Computed values

compound & space group & functional & remark & E$_{form}$ [eV atom⁻¹] \\
\hline
orthorhombic KLi$_2$F$_3$ & Immm & PBEsol & - & -2.9 \\
cubic InTaO$_4$ (indium tantalate) & F$\bar{4}$3m & LDA & doubtful: it includes the strain energy of another functional's geometry & -2.4 \\
orthorhombic Ba$_4$HfSnO$_8$ & Cmmm & mBEEF & doubtful: it includes the strain energy of another functional's geometry & -3.1 \\
SrPtO3 & Cmcm & PBEsol & - & -1.6 \\
trigonal Sc$_3$InGa$_2$N$_6$ & P3m1 & r2SCAN & - & -1.1 \\
triclinic CdLuAlSe$_3$Te & P1 & optB86b-vdW & doubtful: it includes the strain energy of another functional's geometry & -0.9 \\
monoclinic Ba$_3$Pd$_3$Zn$_3$GaSi$_2$ & Cm & vdW-DF-cx & - & -0.5 \\
tetragonal ScPt$_2$Zn & P4/mmm & MS-PBEl & - & -1.0 \\